Simulation summary

We ran hybrid DFT (HSE06) on defect complex of an oxygen vacancy and an added nitrogen atom near the a-SiO₂/a-InGaZnO₄ heterointerface (model 2) (within non-crystalline InGaZnO₄, 2.3 Å from interface no. 1) (remark: one site in one model; shallow levels aren't counted; includes a wider rearrangement of the stack) and found that its stable charge with the Fermi level at the VBM of amorphous InGaZnO4 is 3 e and its stable charge with the Fermi level at the CBM of amorphous InGaZnO4 is -1 e.